Computed values

With DFT-PBE, we obtain for Be3Fe20C6 (space group #225) a magnetic moment per atom of 1.22 Bohr magnetons per atom.

Calculations on TaTiV2O8 (space group Cm) with PBEsol0 yield a magnetic moment per atom of 0.25 Bohr magnetons per atom.

With revPBE, we obtain for Li2CuW2O8 (space group #2) (-1.5% [100] uniaxial strain) a magnetic moment per atom of 0.08 Bohr magnetons per atom.

Calculations on Mn2TeSe (space group P3m1) (spins alternating (11-20) planes) with optB88-vdW yield a magnetic moment per atom of 0.00 Bohr magnetons per atom.